| compound | system | method | remark | E_vac − E_VBM(bulk) averaged over both surfaces [eV] |
|---|---|---|---|---|
| unsupported (001) nanosheet comprising 6 cationic layers of m-ZrO2 (P21/c) | surface loading of 1 H2O for every 27 Å² of each face | one-shot HSE06 on r2SCAN+rVV10 orbitals and geometries | this method missed its lab check; sensitive to the arrangement of H; the k-mesh can miss a band edge | 7.80 |